* MoCl5 adsorbed on bare AlN(10-10), coverage 1.08 per nm², intact: r²SCAN+rVV10 (remark: partly dissociated, with a bond stretched by over 18%; at best metastable, as a reacted form is lower in r2SCAN+rVV10) net Bader charge of the adsorbate -1.50 e, adsorbate-induced shift of the vacuum level 1.20 eV, adsorbate spin magnetic moment from Hirshfeld partitioning (absolute value) 1.76 μ_B
* NH2 adsorbed on Cu(100), with half a layer of Cl in fourfold hollows (c(2×2)), coverage 0.99 per nm², intact: r²SCAN+rVV10 (remark: a bond of the surface opens) net Bader charge of the adsorbate -0.40 e, change in work function on adsorption (ΔΦ) 0.09 eV, adsorbate spin magnetic moment from Hirshfeld partitioning (absolute value) 0.00 μ_B
* OH adsorbed on CH$_{2}$CHCH$_{2}$-precovered Ir(211) with 1.8 CH$_{2}$CHCH$_{2}$ per nm², simulation cell of 1.09 nm² in the surface plane: rev-vdW-DF2 net Bader charge of the adsorbate -0.43 e, ΔΦ$_{ads}$ 0.09 eV, upper end of the adsorbate's harmonic vibrational spectrum 3579 cm-1
* Cu(Me-amd) adsorbed on Al-terminated θ-CuAl2(001) precovered with 6.2 C2H5 per nm², 1.46 nm² cell, Me-amd: N,N'-dimethylacetamidinate: rev-vdW-DF2 (remark: the surface itself rearranges; the layer rearranges into a higher form than its reference, and a lower one may exist; the layer has a lower arrangement that the search missed) net Bader charge of the adsorbate -1.19 e, ΔΦ$_{ads}$ -0.55 eV, upper end of the adsorbate's harmonic vibrational spectrum 3094 cm-1